Computed values

Q: What does r2SCAN+rVV10 give for the (113) facet of monoclinic HgMg4S5 (C2/m, #12)?
A: The ionization potential is 5.79 eV.

Task: estimate the HSEsol result for rhombohedral Ag3SnTe3 (R-3, #148).
Answer: volumetric mass density 7.42 g cm⁻³ and formation energy with respect to competing phases 35 meV/atom

Task: estimate the r2SCAN result for the (321) facet of cubic Ni6PbY12 (Im-3, #204).
Answer: work function 3.24 eV

Task: estimate the linear response in r2SCAN result for La6Rh2Ag (P-31m).
Answer: EPC constant λ 1.119

Q: What does r2SCAN give for tetragonal AgF8LaMg2 (I4/mmm, #139)?
A: The volumetric mass density is 4.91 g cm⁻³, the formation energy with respect to competing phases is 203 meV/atom and the cohesive energy Ec is 4.85 eV/atom.

Task: estimate the r2SCAN result for orthorhombic IrSbSm (Pnma, #62).
Answer: mean atomic volume 21.9 Å³ per atom

Task: estimate the r2SCAN result for tetragonal Ag2AlGaTe4 (I-4, #82).
Answer: mean atomic volume 30.7 Å³ per atom

Q: What does r2SCAN give for tetragonal AuGe2LaRu (P4/nmm, #129)?
A: The enthalpy of formation is -0.62 eV/atom.

Task: estimate the PET-MAD, anharmonic (SCPH), static frequency at 300 K, on a structure that the potential relaxed and DFT didn't result for BaAg4Ge2 (R-3m) (temperature: 300).
Answer: static SCPH frequency of the lowest zone-center optical mode at 300 K using an MLIP 56 cm-1

Q: What does r2SCAN give for orthorhombic AlY (Cmcm, #63) (remark: the magnetic order is undecided)?
A: The magnetic moment is 0.20 μB per atom.

Task: estimate the r2SCAN result for tetragonal AlCuS4Zn2 (I-4, #82) (temperature: 300).
Answer: κph ∥ c (300 K, BTE, r2SCAN) 12.13 W m⁻¹ K⁻¹

Q: What does r2SCAN give for the (151) facet of orthorhombic Cr3Rh7 (Amm2, #38)?
A: The γ_surf is 2.34 J m⁻².

Q: What does the bands' velocities (r2SCAN, with PBEsol's spin-orbit correction) give for tetragonal Hf3MgN4 (I4/mmm, #139) (spin-orbit: if heavy)?
A: The unscreened plasma frequency (r2SCAN, spin-orbit corrected where applicable) is 6.14 eV.

Task: estimate the r2SCAN+rVV10 result for tetragonal Cu4RbSe3 (P4/mmm, #123).
Answer: enthalpy of formation -0.45 eV/atom

Task: estimate the r2SCAN result for rhombohedral BiGeTe3 (R-3, #148) (carriers: holes, per-atom: 0.05).
Answer: r2SCAN Tc for p-type doping of 0.05 holes per atom 0.0 K, r2SCAN-based critical temperature for superconductivity in anisotropic theory under p-type doping of 0.05 holes per atom 0.0 K, r2SCAN electron-phonon coupling constant λ at a doping of 0.05 holes per atom 0.142 and Allen–Dynes log-average phonon frequency (0.05 holes/atom, r2SCAN) 7.1 meV

Q: What does r2SCAN give for AuTlSb (Pna21)?
A: The mean atomic volume is 26.8 Å³ per atom.

Q: What does r2SCAN+D4 give for trigonal BiTe (bismuth monotelluride) (P-3m1, #164)?
A: The incompressibility is 29 GPa.

Q: What does the Bethe-Salpeter equation for an X-ray absorption spectrum (on r2SCAN's bands) give for TlPbCuAs2S5 (P-1) (remark: at one of S's 5 sites)?
A: The BSE absorption cross-section at the first S K-edge peak is 0.34 Mb.

Task: estimate the r2SCAN result for orthorhombic Ni2RhY6 (Immm, #71).
Answer: mean atomic volume 23.8 Å³ per atom

Task: estimate the HSE06 result for SrLa2O4 (Fd-3m).
Answer: computed VBM–CBM gap 5.14 eV

Task: estimate the PBEsol result for cubic BSc3Sn (Pm-3m, #221).
Answer: ρ(300 K) 57.6 μΩ cm

Q: What does HSE06 with spin-orbit coupling give for phenacite-type germanium(IV) nitride?
A: The difference between the direct and fundamental band gaps (HSE06+SOC) is 0.00 eV and the HSE06 band gap reduction due to spin-orbit coupling is 0.00 eV.

Task: estimate the r2SCAN result for tetragonal C3N4Ti8 (I4/mmm, #139) (spin-orbit: if heavy).
Answer: line resistivity at 8 nm linewidth and 300 K (square cross-section, r2SCAN with any spin-orbit coupling correction) 43.5 μΩ cm

Task: estimate the r2SCAN result for Sc3Ag4 (I4/mmm).
Answer: mean atomic volume 19.5 Å³ per atom

Task: estimate the HSE06 result for anatase-type zirconium oxide.
Answer: optical dielectric constant 3.85, lowest optical phonon frequency ω_opt(Γ) 140 cm-1 and highest phonon frequency at Γ with the non-analytical term correction 798 cm-1
Experimentally, ZrO2 (phase not stated) has an electronic permittivity of 4.8 (from refractive index squared).

Q: What does GW (G0W0@HSE06) give for tetragonal Ca2H4Pd (I4/mmm, #139) (start: HSE06)?
A: The computed VBM–CBM gap is 0.00 eV.

Task: estimate the r2SCAN+DMFT at 600 K with a fixed double counting result for Mn2Fe (I4/mmm).
Answer: change in resistivity ρ on lowering the assumed scattering rate from Γ to Γ/10 5 %, thermoelectric power factor S²σ of the paramagnetic phase at 600 K from DMFT 0.0 μW/(cm K²) and κel (DMFT, PM phase, T = 600 K) 14.9 W m⁻¹ K⁻¹

Q: What does phonons alone in r2SCAN, at 300 K give for zeta-C3Ta4 (R-3m, #166)?
A: The electron mean free path λ at 300 K (r2SCAN) is 9.3 nm.

Q: What does HSE06 give for trigonal F6LaLiSr (P3, #143)?
A: The magnetic moment is 0.00 μB per atom.

Q: What does r2SCAN give for hexagonal Al2CoZr6 (P-62m, #189) (remark: the magnetic order is undecided)?
A: The max. atomic moment is 0.11 μB, the magnetization is 0.08 T, the Fermi-level spin polarization magnitude is 12 % and the energetic preference for ferromagnetism over the lowest-lying alternative ordering is 3 meV per magnetic atom.

Task: estimate the r2SCAN, at 300 K with vibrations result for chalcopyrite ZnSiP2 (I-42d).
Answer: equilibrium volume at 300 K (r2SCAN + phonons) 19.06 Å³ per atom

Q: What does Boltzmann equation in r2SCAN give for triclinic Mg4N4Ti (P-1, #2)?
A: The off-diagonal share of the lattice thermal conductivity at 300 K from r2SCAN Boltzmann transport is 4.65 %, the κL,max/κL,min at 300 K (r2SCAN, BTE) is 1.23, the r2SCAN BTE phonon thermal conductivity κph in the direction of poorest heat conduction at 300 K is 11.86 W m⁻¹ K⁻¹, the r2SCAN Boltzmann-equation mean phonon linewidth relative to frequency at 300 K is 1.14 % and the κl,avg at T = 300 K (r²SCAN) is 12.94 W m⁻¹ K⁻¹.